Computed values

Compound; Space group; Method; Result
Ba2CuTaTe5; P1; r2SCAN meta-GGA; "density 6.23 g/cm³; energy above competing phases 81 meV/atom; cohesive energy 4.09 eV/atom; states at Fermi level 0.27 per eV per atom"
Ac2NI3; Pbcn; vdW-DF-cx; "density 6.87 g/cm³; energy above competing phases 8 meV/atom"
RbSc3In3(NO2)F20; Pm; r2SCAN meta-GGA; "density 4.01 g/cm³; energy above competing phases 9 meV/atom; cohesive energy 4.70 eV/atom"
LuAuTe2; R-3m; r2SCAN meta-GGA; "density 7.34 g/cm³; energy above competing phases 113 meV/atom; cohesive energy 3.96 eV/atom"